DFT results

The recoil ejection of HfCl3 from the surface of initially bare amorphous HfO2, then modified (O replaced by 2 Cl: 5.0 per nm²) (kick along the outward normal to the group HfCl3 as a whole, which has 1 Hf-O and 2 Hf-Cl bonds to the surface and whose Hf lies 1.94 Å below the highest atom, 1.19 nm² cell at 0 K, one trajectory after a recoil of 2.429 eV, the departing fragment being the kicked atoms with any ligands that hung on them, less any that have broken away) was studied in r2SCAN molecular dynamics (remark: may be off, as the trajectory didn't conserve energy well; a learned potential made the glass), where its greatest force pulling the departing fragment back equals 1.60 eV/Å and its rise of the departing fragment at the greatest force equals 0.50 Å.